Simulation summary

Calculations on Li$_{2}$BeSiTe$_{4}$ in Fmm2 with HSE06 yield a calculated E$_{g}$ of 1.5 eV. Calculations on C4H6N2Se3 in P21/c with HSE12 yield a calculated E$_{g}$ of 3.5 eV.